When B4-type AlN with 16.7% of its cation sites occupied by In, columnar dopant ordering along the c axis (Al$_{40}$In$_{8}$N$_{48}$ supercell, zero stress) is calculated with DFT (PBEsol), the ε$_{⊥}$^S (static, E ⊥ c) is 8.95 and the static k value along c at fixed strain is 10.53. We ran DFT-LDA on wurtzite ZnO doped with Ti (2.08% of cation sites), charge-compensated by cation vacancies (2.08% of cation sites) (fully relaxed, single Zn$_{46}$TiO$_{48}$ SQS) (remark: not checked against measurements) and found that its ε$_{⊥}$^S (static, E ⊥ c) is 9.50 and its static k value along c at fixed strain is 10.46.